First-principles data

Formula  Symmetry  experiment  Method  Result
Zn<sub>14</sub>As<sub>2</sub>S<sub>17</sub>  Cm  -  r2SCAN+rVV10  calculated VBM–CBM gap 1.90 eV
Mo<sub>2</sub>SBr<sub>2</sub>  Cmcm  -  r2SCAN+rVV10  calculated difference between the minimum direct gap and the fundamental band gap of the freestanding monolayer 0.00 eV; isolated-layer ionization energy IE (work function if metallic) 5.07 eV; work function difference ΔΦ between the two faces of a free-standing layer 0.00 eV; calculated bandgap difference ΔE<sub>g</sub> (isolated layer minus bulk crystal) 0.02 eV; total magnetic moment per area of an isolated single layer 0 μB per nm²
CdIn2P3H3Se  Cmc21  -  r2SCAN  volume per atom 21.8 A^3/atom
FeIrB4  Pmm2  -  r2SCAN  max. atomic moment 0.88 μB; magnetisation μ<sub>0M</sub> 0.21 T; spin polarization ratio at the Fermi energy (absolute value) 25 %; FM stabilisation energy against the most favourable competing order 4 meV per magnetic atom
NaZn<sub>2</sub>ScO<sub>4</sub>  R-3m  -  HSE06  calculated VBM–CBM gap 3.75 eV
cadmium metagermanate ilmenite  -  -  HSE06  total magnetic moment per atom 0.00 μB per atom
CdAsP  I2<sub>1</sub>2<sub>1</sub>2<sub>1</sub>  -  HSE06  total magnetic moment per atom 0.00 μB per atom
alpha-lithium aluminum oxide  -  LiAlO2 (phase not stated): formation enthalpy -1190 kJ/mol (298 K)  HSE06  formation energy -2.84 eV/atom